First-principles data

Ru6ZrSc5 (space group Immm); r²SCAN; CIE 1976 lightness 72; CIELAB red-green coordinate a* -6; CIE 1976 b* coordinate 2; chroma C* 6
Zn5PtPd4 (space group P4/mmm); r²SCAN; atomic volume 14 Å^3/atom
SnCdLu (space group I4/mmm); r²SCAN; real part of the dielectric function at 633 nm 8.4; imaginary part of the dielectric function at 633 nm 20
InAg2BaTe4 (space group I-42m); r²SCAN+rVV10; elastic shear modulus 14.9 GPa; Young's modulus 39.6 GPa; Poisson's coefficient ν 0.33; density ρ 6.26 g cm⁻³; K 34.6 GPa; A^U 0.61
RuCrTi2 (space group P4/mmm); r²SCAN; magnitude of the Cr quadrupole coupling constant 5.78 MHz; position of the highest-frequency peak in the chromium NQR spectrum 2.89 MHz; Ru-site V_zz -2.61 ×10²¹ V/m²; asymmetry parameter of the electric field gradient at Ru 0.00; magnitude of the Ru quadrupole coupling constant 29.0 MHz; position of the highest-frequency peak in the ruthenium NQR spectrum 8.71 MHz
BiSnIrO6 (space group P-31c); r²SCAN; density of states at the Fermi level with spin-orbit coupling 0.30 per eV per atom
CoTlF5 (space group C2/c); r²SCAN+U shifted to the HSE06 gap; index of refraction for c-polarized light (589 nm) 1.65; refractive index along the b axis at 589 nm 1.69; refractive index at 589 nm normal to the bc plane 1.85
V4MnS8 (space group P63/mmc); r²SCAN; atomic volume 17 Å^3/atom
GaScTe2 (space group R-3m); r²SCAN+rVV10; spectral reflectance R(λ) at 450 nm 49 %; spectral reflectance R(λ) at 550 nm 48 %; spectral reflectance R(λ) at 633 nm 46 %; spectral reflectance R(λ) at 650 nm 45 %
Mn6Si2B (space group P-62m); r²SCAN; Si local moment -0.18 μ_B; B local moment -0.28 μ_B
SrZr4Te8 (space group C2/m); r²SCAN+rVV10; density of states at the Fermi level with spin-orbit coupling 0.43 per eV per atom
TiSrAsF (space group P4/nmm); r²SCAN; n(F 2p) per atom summed over filled states 5.8; band center ε_2p − E_F of occupied F states -6.64 eV
CdV2O10P2 (space group Fdd2); HSE; calculated energy band gap 3.2 eV
Al2AmCmO6 (space group Imm2); r²SCAN; calculated electronic band gap E_g with SOC included 0.06 eV
SrO (space group P63/mmc); r²SCAN; elastic modulus c11 156 GPa; elastic modulus c12 68.1 GPa; elastic modulus c13 32.3 GPa; elastic modulus c33 239 GPa; elastic modulus c44 38.1 GPa
FeMg3O4 (space group Fmmm); r²SCAN; average spin moment per Fe atom including induced moments 3.9 μ_B
CrMgAc2O6 (space group P21/c); r²SCAN+U; total magnetic moment per atom 0.2 μ_B/atom
RhCuRb2Br6 (space group P-3m1); r²SCAN+rVV10; atomic volume 28 Å^3/atom
SrMg11Pt (space group C2/m); r²SCAN; calculated energy band gap 0.0 eV
Li2CdGeS4 (space group Pmn21); r²SCAN; m_e* (DOS) 0.31 m_0; CB effective density of states at 300 K 4.3e+18 cm⁻³; E_CB2 − E_CB1 0.43 eV; hole effective mass m_h* 1.6 m_0; effective hole mass for density of states calculations 2.2 m_0; effective density of states in the valence band at 300 K 8.4e+19 cm⁻³
Sc6GeAs3P2 (space group C2/m); r²SCAN; interband imaginary permittivity ε″ at 3 eV 12; interband imaginary permittivity ε″ at 5 eV 8.6
Li5AsS4Br2 (space group Amm2); r²SCAN; n(As 4s) per atom summed over filled states 1.4; centre of gravity of the occupied As 4s states with respect to the top of the valence band -12.47 eV; n(As 4p) per atom summed over filled states 2.7; n(S 3p) per atom summed over filled states 4.8; centre of gravity of the occupied S 3p states with respect to the top of the valence band -1.64 eV; n(Br 4p) per atom summed over filled states 5.7
RhNiRbF6 (space group P312); r²SCAN+U; splitting between the top valence band and the next same-spin band 0.00 eV; ΔE to VB top of opposite spin 0.01 eV
Sr2CuZrS5 (space group Cmc21); HSE; calculated energy band gap 0.0 eV